First-principles data

YbAg₄ in #87 was studied in the free ion's multiplets, where its free-ion μ_eff of the f ion at 300 K equals 0.00 μ_B.